Within LDA, ordered AlAs<sub>0.25</sub>P<sub>0.75</sub> (Pm-3m, cubic) is found to have a volume of 16 Å³ per atom.
A (11-20) film of Zr<sub>3</sub>C (about 8 Å thick) was studied in LDA, where its work function equals 2.9 eV.
Within r²SCAN, RhMn<sub>2</sub>NiSe<sub>8</sub> (C2/m, monoclinic) (remark: not the ground state; doubtful: it includes the strain energy of another functional's geometry) is found to have an energy of mixing from RhNi3Se8 and RhMn3Se8 in the P-3m1 structure of 16.23 meV/atom.
NbSe<sub>2</sub>Cl<sub>2</sub> (P-1, triclinic) was studied in rev-vdW-DF2, where its calculated band gap equals 1.0 eV.
Within GGA-PBEsol, Li<sub>2</sub>AuGe (F-43m, cubic) is found to have a density of states within about 0.4 eV of the Fermi level of 0.242 states/eV per atom.
Within GGA-PBEsol, ScAsTe (P4/nmm, tetragonal) is found to have an elastic constant C33 of 120.7 GPa, an elastic constant C44 of 35.09 GPa, a Poisson's ratio (Hill average) of 0.268, a longitudinal speed of sound in a polycrystal of 4.652 km/s, a transverse speed of sound in a polycrystal of 2.620 km/s and an elastic Debye temperature of 312.8 K.
A neutral C vacancy (next to 2 Hf, 3 Ta and 1 V) in HfTa4VC4 (P2/m) (30-atom cell, from the pure elements) was studied in LDA (remark: doubtful: it includes the strain energy of another functional's geometry), where its formation energy equals 2.5 eV.
Within r²SCAN, Be substituting for Sn in Ta3Sn (Pm-3n) (25% Be) is found to have a lattice constant a of 5.253 Å, a mean distance from the doped site to its 12 nearest neighbours of 2.803 Å and a change in volume per atom of -2.371 %.
ordered K<sub>0.5</sub>Na<sub>0.5</sub>RuO<sub>3</sub>(001) (C2/c, monoclinic) (6.8 Å film) was studied in GGA-PBEsol (remark: not the ground state), where its mean distance to the nearest neighbour equals 1.918 Å, its distance between the film's outermost nuclei equals 5.270 Å and its shortest distance between two atoms equals 1.726 Å.
Within r2SCAN+SOC, a substitutional Au impurity at the Pd site (Au<sub>Pd</sub>) (site 3 of 3) in La<sub>2</sub>Pd<sub>4</sub>InSi<sub>3</sub> (P-4m2, tetragonal) (1 in 16) is found to have a density of states within about 0.4 eV of the Fermi level of 0.522 states/eV per atom.
Within GGA-PBEsol, CrIr<sub>2</sub>Zn(110) (P4/mmm, tetragonal) (7.7 Å film) is found to have a work function of 5.1 eV.
W substituting for Ta in InTaO4 (C2/m) (1 in 6) was studied in HSE, where its lattice constant a equals 13.19 Å, its lattice constant b equals 3.890 Å, its lattice constant c equals 6.941 Å, its mean distance from the doped site to its 6 nearest neighbours equals 1.989 Å and its change in volume per atom equals -0.199 %.
Within TM, a substitutional Zn impurity at the Al site (Zn<sub>Al</sub>) in trititanium aluminide (I4/mmm, tetragonal) (1 in 9) (remark: doubtful: it includes the strain energy of another functional's geometry) is found to have a substitution energy of 0.5 eV.
A substitutional Zn impurity at the Ge site (Zn<sub>Ge</sub>) (site 3 of 3) in La<sub>2</sub>Pt<sub>3</sub>AgGe<sub>4</sub> (C222, orthorhombic) (1 in 12) was studied in SevenNet-l3i5 (machine-learned potential), where its substitution energy equals 0.5 eV.
Within r²SCAN, a neutral vacancy on the Be sublattice (V<sub>Be</sub>) (10-fold site) in Be<sub>12</sub>W (I4/mmm, tetragonal) (52-atom cell, Be-rich) is found to have a formation energy of 1.6 eV.
Within PET-OMAD-S (machine-learned potential), Ba<sub>2</sub>PdPH(010) (P2<sub>1</sub>/m, monoclinic) (8.8 Å film) is found to have a surface energy of 0.6 J/m².